Simulation summary

Compound  System  Functional  Remark  Nuclear quadrupole coupling constant C_Q of ²H [MHz]  EFG tensor asymmetry
amorphous InGaZnO4 of low density (5.24 g/cm³)  H atom (neighbours In at 1.79 Å (which has 5 O), In at 1.92 Å (4 O); nearest O at 2.35 and 2.37 Å) at interstitial H (charge -1; as H on metal; nearest metals In at 1.8 Å, In at 1.9 Å, Zn at 2.6 Å, Ga at 2.8 Å and In at 3.4 Å)  HSE06 on r²SCAN geometries  such values missed their lab check, which had only other elements; a learned potential made the glass; usually not the lowest form at this charge; includes a lasting rearrangement of the glass  0.059  0.44